According to vdW-DF2, Mg<sub>4</sub>SnTeSe<sub>4</sub> in Cm, #8 (remark: doubtful: it includes the strain energy of another functional's geometry) has a mixing energy relative to Mg<sub>4</sub>SnTe<sub>5</sub> and Mg<sub>4</sub>SnSe<sub>5</sub> in the Imm2 structure of 19.72 meV atom⁻¹.